First-principles data

With DFT (PBEsol), we obtain for Gd6GeTe3Se2 (space group C2/m, monoclinic) (remark: not the ground state) a mean distance from the Gd site to its 6 nearest neighbours of 2.993 Å.